Q: What does GGA-PBEsol give for monoclinic ScHOSe in P2₁/m, #11 (lattice fixed to that of LuHOSe)?
A: The hole mass (harmonic mean over directions) is 0.678 m_e, the shear modulus (Hill average) is 24.87 GPa, the Young's modulus (Hill average) is 63.41 GPa, the Poisson's ratio (Hill average) is 0.275 and the longitudinal speed of sound in a polycrystal is 4.603 km/s.

Q: What does r²SCAN give for monoclinic Rb₂SrSn₂S₄ in C2/m, #12 (-1% isotropic strain within the (001) plane) (remark: doubtful)?
A: The hole mass (harmonic mean over directions) is 0.672 m_e.

Task: estimate the rev-vdW-DF2 result for orthorhombic C₂N₂S₃ in Pnma, #62 (pressurized to 6 GPa).
Answer: hole mass (harmonic mean over directions) 1.872 m_e

Task: estimate the vdW-DF-cx result for rhombohedral SrAsH in R3m, #160 (ε_biax = +1.5% in the (0001) plane, all other strains zero).
Answer: hole mass (harmonic mean over directions) 0.236 m_e, energy relative to the unstrained cell 2.821 meV/atom and mean in-plane stress, positive in tension 1.343 GPa

Q: What does HSE give for trigonal Sc₂GaF₉ in P3̄m1, #164 (uniaxially strained by -3.6% along [0001], zero transverse strain) (remark: doubtful)?
A: The hole mass (harmonic mean over directions) is 2.953 m_e.

Task: estimate the r2SCAN+D3(BJ) result for SnTeS4 in P2/m (remark: doubtful).
Answer: hole mass (harmonic mean over directions) 0.578 m_e

Task: estimate the TASK result for InGaAl8As4P6 in Pm (+1.5% biaxial strain in the (001) plane, other dimensions held).
Answer: hole mass (harmonic mean over directions) 0.331 m_e

Q: What does GGA-PBEsol give for Cd4Mg3S6Se in R3m?
A: The hole mass (harmonic mean over directions) is 0.480 m_e.